First-principles data

HSEsol+SOC predicts that a (100)-oriented BiCa2F surface (space group P4/nmm) (11.6 Å film) has an ionization potential of 3.06 eV.
HSE06 hybrid DFT predicts that a (100)-oriented SSe2Te2Zn5 surface (space group I-4m2) (4.1 Å film) has an ionization potential of 5.71 eV.